First-principles data

Compound, Symmetry, Theory, Remark, Result
KLuF4, R-3m, revPBE, doubtful, hole effective mass (harmonic mean over directions) 5.325 m0
HfZr2TiSi4, "Pm, #6", DFT (r2SCAN), -, density of electronic states g(E) within roughly 0.4 eV on either side of the Fermi level 0.309 states/eV per atom